Calculated properties

formula; case; functional; remark; quadrupole coupling C_Q of ¹⁷O [MHz]; field-gradient asymmetry η
amorphous InGaZnO4 (cooled at 270 K/ps); "O atom (bonded to 4 In; to 3 In without the defect; 2.60 Å from the defect) at interstitial H (charge -1; as H on metal; nearest metals In at 1.8 Å, In at 1.9 Å, In at 2.6 Å, Zn at 3.2 Å and In at 3.6 Å)"; DFT-r2SCAN; "such values missed their lab check; a learned potential made the glass; usually not the lowest form at this charge"; 1.57; 0.52